Computed values

Formula, Space group, Theory, Result
Ta2Pd3, Fmmm, rev-vdW-DF2, density of states within about 0.4 eV of the Fermi level 0.693 states/eV per atom
ordered VSe0.75S1.25, Cm, HSE06+D3(BJ), density of states within about 0.4 eV of the Fermi level 0.156 states/eV per atom; spin polarisation near the Fermi level 67.72 %; largest spin moment on one atom 1.296 μB
LaCo2NiC, P4/mmm, MS-PBEl, density of states within about 0.4 eV of the Fermi level 0.706 states/eV per atom
Ni3CuPt2, C2/m, PBEsol, density of states within about 0.4 eV of the Fermi level 1.357 states/eV per atom; spin polarisation near the Fermi level -44.52 %; shear modulus (Hill average) 85.84 GPa; Young's modulus (Hill average) 229.3 GPa; highest zone-centre vibration of the computed cell 266.4 cm⁻¹; largest spin moment on one atom 0.664 μB